Simulation summary

Zr₄CaS₈ (F4̄3m, no. 216) by PBE => net magnetization 0.0 μ_B/atom
Lu₂EuO₄ (Cmcm, no. 63) by r2SCAN => density ρ 9.66 g/cm3, formation energy with respect to competing phases 27 meV per atom, cohesive energy per atom 6.77 eV atom⁻¹, electronic DOS g(E_F) 0.14 per eV per atom
TiThPO (P4/nmm, no. 129) by r²SCAN+rVV10 => net magnetization 0.0 μ_B/atom
GaLaN₂ (I4̄2d, no. 122) by HSEsol => theoretical E_g 2.9 eV
WHgO₄ (C2/c, no. 15) by r2SCAN => density ρ 9.08 g/cm3, formation energy with respect to competing phases -29 meV per atom, cohesive energy per atom 5.00 eV atom⁻¹; vs experimental value: density = 9.212 g/cm³ (monoclinic)
Rh₂I₅Cl (Cc, no. 9) by HSE06 => theoretical E_g 2.0 eV
BiCaO₂Cl (P2₁/m, no. 11) by HSE06 => theoretical E_g^dir 4.60 eV
BaMo₂P₃O₁₂ (Cc, no. 9) by r²SCAN+U => highest magnetic moment on any atom 1.73 Bohr magnetons, saturation magnetic polarisation J_s 0.00 T, energy of the lowest non-ferromagnetic order relative to the ferromagnetic state -3 meV per magnetic atom
La3B2N4 (Immm) by r2SCAN => ΔH_f -1.5 eV atom⁻¹
LiLuMgAs2 (P3m1) by r2SCAN => density ρ 5.68 g/cm3, cohesive energy per atom 3.84 eV atom⁻¹
KCsP₃ (Fmmm, no. 69), gap: HSE06, wavelength: 589, thickness: 500 by an independent-particle absorption spectrum (r²SCAN, shifted to HSE06's gap) => theoretical optical absorption edge minus bandgap 0.47 eV, polarization-dependent absorption edge shift 0.16 eV, α(589 nm) 17.61 per μm, photovoltaic efficiency limit for an absorber thickness of 500 nm 17.8 %, n(589 nm) 3.56, birefringence at 589 nm 1.720
Y₂CI (P6₃/mmc, no. 194) by r2SCAN => net magnetization 0.0 μ_B/atom
CoSnWO6 (P42nm) by r²SCAN+U => density ρ 7.39 g/cm3, formation energy with respect to competing phases 62 meV per atom
AuAgCs₂S₂ (Pmma, no. 51) by r²SCAN+rVV10 => density ρ 5.46 g/cm3, formation energy with respect to competing phases 1 meV per atom, cohesive energy per atom 3.30 eV atom⁻¹
V₄MnN₅ (Cm, no. 8) by r2SCAN => highest magnetic moment on any atom 3.05 Bohr magnetons, saturation magnetic polarisation J_s 0.00 T, magnitude of the spin polarisation P at the Fermi energy 0.0 %, energy of the lowest non-ferromagnetic order relative to the ferromagnetic state -92 meV per magnetic atom
La₃CsO₅ (R3m, no. 160) by r²SCAN+rVV10 => cell volume per atom 19 Å³ per atom